crystal	space group	functional	result
HfPN3	C2/c	r2SCAN shifted to the HSE06 gap	refractive index at 589 nm in a direction 26° from the a axis 2.42; refractive index along the b axis at 589 nm 2.43; n (λ = 589 nm, E at 41° to c) 2.57
Mg6La2Si3	P-62m	r2SCAN	average QTAIM charge of La 1.40 e; average QTAIM charge of Si -2.87 e
RuCoRbCl6	C2	r2SCAN+U+rVV10	NN Ru–Cl separation 2.34 angstrom; NN Co–Cl separation 2.42 angstrom; NN Rb–Cl separation 3.22 angstrom
Ir2Ni4Ca	I4/mmm	r2SCAN	atomic volume 14 Å^3/atom